monoclinic Cd3PFI2 (Pm, monoclinic) | DFT (PBEsol) | elastic Debye temperature θD: 113.2 K
tetragonal Al4C2SSe (I-4, tetragonal) | DFT (PBEsol) | elastic Debye temperature θD: 588.7 K